First-principles data

1. Al4CON2 (I-42m): r2SCAN E_f -1.5 eV atom⁻¹
2. barium strontium arsenide (Ba4SrAs4) (Cmce), (001) face: r2SCAN (remark: on (001), N next to Ba and Sr, H to As) r2SCAN dissociative adsorption energy of NH3 (adjacent fragments) -0.90 eV
3. ZnMo2O4 (C2/m): r²SCAN+U E_f -1.7 eV atom⁻¹
4. Ni2In2Ga (P-3m1), (01-12) surface, no spin: r2SCAN work function φ 4.7 eV
5. OsTe15O48 (R-3): r2SCAN ρ 6.46 g/cm^3, energy above the convex hull of competing phases 19 meV per atom, cohesive energy of the solid 3.72 eV atom⁻¹
6. copper nickel aluminum sulfide (Cu2NiAlS4) (P-42m): r2SCAN volume per atom 18 Å^3/atom
7. strontium magnesium silicide (SrMg2Si2) (I4/mmm): r2SCAN magnetic moment per atom 0.0 μ_B/atom
8. chromium selenide (Cr8Se13) (C2/m): r2SCAN max. atomic moment 3.04 μB, μ_0M_s 0.60 T, Fermi-level spin polarization magnitude 95 %, ferromagnetic stabilization energy relative to the lowest competing magnetic order 5 meV per magnetic atom